{"compound": "α-Al2O3", "space_group": "R-3c, no. 167", "system": "Al-site Ge, charge 0, spin 1/2, about C3 symmetry, nucleus: Al with 6 O at 1.85 to 1.97 Å, 3.59 Å from the atom with the most spin, mean of 3 alike", "method": "DD-PBE0 on HSE06 geometries", "remark": "this charge is never the stable one; the isotropic part lacks core polarization", "isotropic ²⁷Al HFCC [MHz]": 5.06, "²⁷Al anisotropic hyperfine constant b (A∥ = a + 2b) [MHz]": 0.56}